Formula	Space group	Theory	Remark	Energy of mixing from RuCo2Ni2Al5 and RuCo2Pt2Al5 in the Amm2 structure [meV/atom]
orthorhombic RuCo2NiPtAl5	Amm2	hybrid DFT (HSE06)	doubtful: it includes the strain energy of another functional's geometry	39.90